## Cs2NaInI6 (P4/mmm), at 0.5 GPa
PBEsol results
unit-cell edge length a: 5.951 angstrom
cell length c: 11.85 angstrom
ρ_calc: 4.611 g/cc
mean distance to the closest neighbouring atom: 3.110 angstrom
d_min(In–first shell): 2.779 angstrom
maximum distance from In to its first-shell neighbors: 2.976 angstrom

## L21 Co2MnGa, at 8 GPa
MACE-MPA-0 (machine-learned potential) results
volume per atom: 11.4 Å^3/atom

## In3NPAs (P3m1)
LDA results
heat of formation: -0.03 eV per atom

## ordered SnZr0.5Ti0.5O3 (Amm2)
PBE results
me*: 0.33 m_e

## TaNiAl2 (I4/mmm), at 3 GPa
PBEsol results
volume strain εV: -1.829 %

## CoNi3Ge2Si2 (Pm), +1.2% biaxial strain in the (001) plane
PBEsol results
unit-cell edge length a: 5.351 angstrom
cell parameter along the b axis: 3.299 angstrom
cell length c: 5.663 angstrom
ρ_calc: 7.250 g/cc
mean distance to the closest neighbouring atom: 2.296 angstrom
d_min(Ge–first shell): 2.318 angstrom

## rocksalt rubidium bromide (Fm-3m)
PBE+D3(BJ) results
computed energy gap: 4.25 eV
experiment: band gap = 7.4 eV (rocksalt)

## Mg3BiPAs2 (P-6m2), at 2 GPa
PET-OMAD-S+D3(BJ) (machine-learned potential) results
remark: without LO-TO splitting
top zone-centre optical mode: 447 cm-1

## La3Ti2N3O4 (I-4m2), at 12 GPa
r2SCAN results
computed direct gap Eg,dir: 1.311 eV

## fluorite-type CoSi2 (Fm-3m), +1.6% biaxial strain in the (001) plane, other dimensions held
PBE results
computed energy gap: 0.00 eV

## Fe5Co2PtNi2 (P4mm)
PET-OMat-S (machine-learned potential) results
heat of formation: -0.05 eV per atom

## HfSnSi2O8 (I-4)
PBEsol results
heat of formation: -2.72 eV per atom